1. amorphous InGaZnO4, Zn atom (bonded to 5 O; to 4 O without the defect; 2.74 Å from the defect) at interstitial H (charge -1; as a hydroxyl; nearest metals Ga at 2.5 Å, Zn at 2.7 Å, In at 3.0 Å, In at 3.2 Å and Zn at 3.6 Å): LAK on r2SCAN geometries (remark: such values missed their lab check; a learned potential made the glass; metals trap two of the electrons, and in HSE06 such forms are almost never as stable as charge +1; includes a lasting rearrangement of the glass) ⁶⁷Zn C_Q 20.7 MHz